Compound  System  Functional  Remark  Highest occupied level of the slab (before the step, relative to vacuum) [eV]  Lowest unoccupied level of the slab (before the step, relative to vacuum) [eV]
clean Si(111)-2×2 with adatoms  reaction BCl3(g) → BCl2* + Cl* (dissociative adsorption; BCl2 goes to the Si rest atom and Cl to the Si adatom) at an adatom and the nearest rest atom (bare Si and bare Si), A_cell = 1.54 nm²  r2SCAN+rVV10  its k-points omit Γ, so the gap may be too wide  -5.12  -4.34